Calculated properties

formula & case & theory & remark & ΔG‡(25 °C, largest rise from reactants or any earlier minimum) [kJ mol⁻¹] \\
\hline
wet-etch reaction in which HF in water breaks the Si-Si bond of silicon modeled as a SiF$_3$-SiH$_2$F cluster & 3 further explicit waters, etchant at 1 mol/L, an alternative to the lowest path found, associative path & DLPNO-CCSD(T)/CBS//B3LYP-D4 plus ωB97M-V/SMD solvation & this method missed its lab check & 122.0 \\